DFT results

## Ga1 O2 Ta1 [Cmcm]
DFT (r2SCAN) results
formation energy: -1.89 eV/atom

## Hg1 K2 Te2 [I-42d]
r2SCAN+rVV10 results
formation energy: -0.88 eV/atom

## LiNbO3-type FeScO3 [R3c]
hybrid DFT (HSE06) results
formation energy: -2.72 eV/atom

## Al2Sn2O5 [P21]
r2SCAN+rVV10 results
formation energy: -2.48 eV/atom

## Ti5Si3 [I4/mcm]
DFT (r2SCAN) results
formation energy: -0.76 eV/atom
experiment: Ti5Si3 (P63/mcm): formation enthalpy = -580 kJ/mol (298 K)

## Ba3 O9 Ti4 [C2]
r2SCAN+U results
formation energy: -3.14 eV/atom

## Mo2 Rh1 Te4 [P-1]
HSE06+D3 results
formation energy: -0.36 eV/atom

## La4 Ni1 Sb5 [P21/c]
r2SCAN+rVV10 results
formation energy: -1.24 eV/atom

## Cs2 In1 S4 Tl1 [C2]
hybrid DFT (HSE06) results
formation energy: -0.88 eV/atom

## FePd2Cd [P4/mmm]
DFT (r2SCAN) results
formation energy: -0.18 eV/atom

## Ni3SnO5 [Pc]
r2SCAN+U+rVV10 results
formation energy: -1.45 eV/atom

## CuSi2P3 [Imm2], no spin
DFT (r2SCAN) results
formation energy: -0.27 eV/atom